Calculated properties

[harmonic transition-state theory on RPBE//rev-vdW-DF2] elementary step RuO4* → RuO3* + O* on CO-covered Ru(0001) with 5.9 preadsorbed CO per nm², A = 1.02 nm² (remark: may be too fast, as any rise to the separated fragments isn't counted): base-10 logarithm of the reaction probability per incident gas molecule at 300 °C, if not blocked by the layer = 0.0
[harmonic transition-state theory on r²SCAN+rVV10//rev-vdW-DF2] H2O* → OH* + H* step on an Rh(111) slab with 2.5 Me-amd per nm² already adsorbed, 1.57 nm² cell, Me-amd: N,N'-dimethylacetamidinate (remark: the same calculation in rev-vdW-DF2 missed its lab check on clean surfaces' barriers; any barrier to entering the layer is left out; the slab's lower magnetic state isn't used): base-10 logarithm of the reaction probability per incident gas molecule at 300 °C, if not blocked by the layer = -3.4
[harmonic transition-state theory on r²SCAN+rVV10//rev-vdW-DF2] TiSi2(111) surface reaction Si2Cl6* → SiCl2SiCl3* + Cl* (C54 structure, Si-terminated slab, 8.8 at./nm² of preadsorbed Br), A = 1.36 nm² (remark: the same calculation in rev-vdW-DF2 missed its lab check on clean surfaces' barriers; the layer has a lower arrangement that the search missed; the barrier may be too high, as the path starts above the reactants' lowest state; the surface itself rearranges; counts from the reactant's rearranged layer; the top may be too high, as its layer is in a higher form than the reactant's; the search may have missed a lower arrangement of the layer; may include a further rebuilding of the surface; the layer is metastable; the barrier may be too low, as DFT didn't follow the whole path; may be too fast, as any rise to the separated fragments isn't counted): base-10 logarithm of the reaction probability per incident gas molecule at 300 °C, if not blocked by the layer = -30.9
[harmonic transition-state theory on RPBE//rev-vdW-DF2] the reaction N2H4* → NH2NH* + H* on Mo(110) precovered with 7.1 CO per nm², 1.12 nm² cell (remark: any barrier to entering the layer is left out): base-10 logarithm of the reaction probability per incident gas molecule at 300 °C, if not blocked by the layer = -1.0